Calculated properties

r2SCAN+rVV10 predicts that the reaction O-GaMe2* + O3 → O-GaMe(CH2-OOOH)* (oxidant's insertion; following O-H* + GaMe3 → O-GaMe2* + CH4; the grafted Ga is bonded to one O and one OH of the surface) on OH-terminated α-cristobalite SiO$_{2}$(101), 4.9 single SiOH/nm² (1.63 nm² simulation cell) (remark: not checked against measurements; an electron probably moves on adsorption; one determinant describes ozone poorly; the surface has already gained unpaired spins) has an activation barrier relative to the adsorbed state of 0.85 eV.
RPBE//r2SCAN+rVV10 gives the etch step (*Si)SiF3 + H2O(g) → *SiH + SiF3(OH)(g) (H2O breaking the last Si-Si back bond; once the site has reacted with 2 HF) on silicon (100)-(2×1) with a single hydrogen on each dimer atom (in-plane supercell area: 1.18 nm2) (remark: r2SCAN+rVV10 missed its lab check on barriers) an activation barrier relative to the adsorbed state of 1.65 eV, an E$_{TS}$ − E$_{separated}$ reactants of 1.72 eV, an E$_{a}$,rev (from the adsorbed products) of 2.96 eV and an E$_{a}$,overall (largest rise from any state to a later one, incl. desorption) of 1.72 eV.